{"compound": "Si₆GeC₃Sn₂", "space_group": "Cm", "method": "PET-OMat-S (machine-learned potential)", "remark": "doubtful: the cell and its end members may not have kept one structure", "alloy formation enthalpy from the Cm parent compounds Si₃Ge₂Sn and Si₃C₂Sn [meV atom⁻¹]": -85.01}